Calculated properties

MoNNb (P4/nmm) (ε_biax = +1% in the (001) plane) was studied in DFT (PBEsol) (remark: without LO-TO splitting), where its top optical phonon equals 598 cm-1.

Within SCAN, Au₂LaP₂Sr (P-3m1) (remark: doubtful: it includes the strain energy of another functional's geometry) is found to have an energy of formation of -1.2 eV/atom.

Within HSE06 hybrid DFT, YHf2Rh3 (P4/mmm) is found to have a volume of 18 Å³/atom.

Within SCAN0, K₂O₅S₂ (P2₁/m) (ε_biax = -1.5% in the (001) plane) is found to have a calculated band gap of 5.9 eV.